Simulation summary

Q: What does HSE06 hybrid DFT give for C on O's site in monoclinic ZrO2 [P21/c] (charge -1, spin 1/2, on the O site with 4 Zr at a mean 2.21 Å, about C1 symmetry, nucleus: Zr with 6 O at 2.05 to 2.31 Å and 1 C at 2.28 Å, 2.28 Å from the atom with the most spin) (remark: this charge is never the stable one; the isotropic part is numerically unsure by about 3 MHz; the isotropic part lacks core polarization)?
A: The ⁹¹Zr hyperfine interaction tensor eigenvalue closest to zero is -66.4 MHz, the intermediate-magnitude principal value of the ⁹¹Zr hyperfine tensor is -69.3 MHz and the ⁹¹Zr hyperfine interaction tensor eigenvalue of greatest magnitude is -124 MHz.

Q: What does HSE06 hybrid DFT give for F_O in Hf1 O4 Zr1 [Pc] (polar orthorhombic phase, Hf and Zr in alternate (001) planes, charge 0, spin 1/2, on the O site with 1 Hf and 2 Zr at a mean 2.11 Å, about C1 symmetry, nucleus: Zr with 6 O at 2.11 to 2.39 Å and 1 F at 2.20 Å, with the most spin) (remark: hardly checked against measurements for such a metal; much of the isotropic part may be the PAW potential's error; the isotropic part is numerically unsure by about 3 MHz; the orbital term is left out, and may be large; the isotropic part lacks core polarization)?
A: The ⁹¹Zr hyperfine interaction tensor eigenvalue closest to zero is 61.7 MHz, the intermediate-magnitude principal value of the ⁹¹Zr hyperfine tensor is 90.7 MHz and the ⁹¹Zr hyperfine interaction tensor eigenvalue of greatest magnitude is 114 MHz.